{"compound": "Al4Te3SeAt4", "space_group": "P1", "system": "at 1 GPa", "method": "LDA", "V/N [Å³ per atom]": 32.6}
{"compound": "Pt4Ti4Si3Ge", "space_group": "P-43m", "method": "LDA", "V/N [Å³ per atom]": 16.4}